Al3Pt2(11-20) (P-3m1), 6.3 Å thick film
functional: rMS-RPBEl
remark: doubtful: it includes the strain energy of another functional's geometry
E_surf: 1.54 J m⁻²